Simulation summary

HSE06 on r²SCAN+rVV10 geometries gives a Pca2_1 HfO2 (011) slab in vacuum (8 cation layers) (polar c axis, F⁻ adsorption on the positive face and F-for-O substitution on the negative face, 2 of each per 37 Å² surface cell) (remark: not checked against measurements; it may have no barrier to the lower form; only metastable; the k-mesh can miss a band edge) an E_vac − E_CBM(bulk) at the positive polar face of 0.80 eV and a χ (bulk CBM, P⁻ surface) of 0.40 eV.

r²SCAN+rVV10 gives a free-standing (101) slab of tetragonal (P42/nmc) ZrO2 with 5 cation layers (Miller indices referred to a 3.6 × 3.6 × 5.2 Å cell, NH substituted for O, 2 per 45 Å² surface cell on each side) (remark: not checked against measurements; sensitive to the arrangement of H; the k-mesh can miss a band edge) an electron affinity (EA) based on the bulk conduction band edge, averaged over the top and bottom surfaces of 2.09 eV.